First-principles data

Ta₂Na₂O₃S₃ (R3)
functional: PBE
computed electronic band gap: 1.18 eV

GeSi₅C₆ (P3m1), +3% [11-20] uniaxial strain, lateral dimensions fixed
functional: PBE
computed electronic band gap: 1.59 eV

InSc₅N₆ (P2/m), biaxial ε∥ = +1.6%, (001) plane
functional: PBE
computed electronic band gap: 0.50 eV

MoSeTe (R3m), biaxial ε∥ = +1%, (0001) plane
functional: HSE06@PBE
computed electronic band gap: 0.88 eV

RuNb₃CN₂ (I4mm), at 6 gigapascals
functional: SCAN
computed electronic band gap: 0.00 eV

CaGa4O7 (C2/c), +1% biaxial strain in the (001) plane
functional: HSE06@PBE
computed electronic band gap: 4.10 eV

ordered CdS₀.₅Se₀.₅ (P3m1), at 1 gigapascals
functional: GW (G0W0@PBEsol)
computed electronic band gap: 1.43 eV

H₂SeO₄ (P2₁2₁2₁)
functional: r2SCAN+rVV10
computed electronic band gap: 4.20 eV

HgAs₂O₆ (P-31m)
functional: HSE06@PBE
computed electronic band gap: 2.40 eV

ordered Ge₀.₅Si₂.₅N₄ (Pm), applied [010]–[001] shear of +2.25%
functional: HSE06@PBE
computed electronic band gap: 5.59 eV

PbSi₃CGe₃ (R3m), at the lattice parameters of SnSi₃CGe₃
functional: r²SCAN
computed electronic band gap: 0.00 eV

ordered Cd₀.₅Hg₀.₅Se₀.₅Te₀.₅ (P3m1), uniaxial strain ∥ [0001]: -1%
functional: HSE06
computed electronic band gap: 0.28 eV

LuF₃ (P-3m1)
functional: GW (G0W0@PBE)
remark: doubtful: a single step from semilocal orbitals may not be sound here
computed electronic band gap: 7.26 eV

vacancy-ordered double perovskite TiRb₂Cl₆ (Fm-3m), at the lattice parameters of K₂TiCl₆
functional: PBE
computed electronic band gap: 2.12 eV

NiCuIn (P3m1), at 5 GPa
functional: RPBE
computed electronic band gap: 0.00 eV

ordered Ge₀.₂₅Si₀.₇₅ (Pmc2₁), applied [001]–[100] shear of +6.75%
functional: LDA
remark: doubtful: the gap is so narrow that the bands may be crossed or inverted
computed electronic band gap: 0.02 eV

Ga₂InScO₆ (P-3m1)
functional: PBE
computed electronic band gap: 2.20 eV

YGa2N3 (P21/m)
functional: PBE
computed electronic band gap: 1.05 eV

Ta₂O₅ (Pbam), biaxial ε∥ = -1%, (001) plane
functional: PBEsol
computed electronic band gap: 2.95 eV
measured: unstrained Ta2O5 (phase not stated): band gap 3.9 eV

ordered GaSe₀.₂₅S₀.₇₅ (P3m1)
functional: r²SCAN
computed electronic band gap: 1.71 eV

TiPbCSn (P3m1), at 4 gigapascals
functional: LDA
computed electronic band gap: 0.00 eV

ordered In₀.₅Ga₀.₅Te (I222), uniaxial strain ∥ [100]: -1%
functional: HSE06@PBE
remark: doubtful: the step to a band edge, which was taken from another method's bands, may not hold here
computed electronic band gap: 0.44 eV

GaYN₂ (P3m1), at 3 gigapascals
functional: HSE06
computed electronic band gap: 1.88 eV

Co2AgCu2 (C2/m), +2% uniaxial strain along [001]
functional: PBEsol
computed electronic band gap: 0.00 eV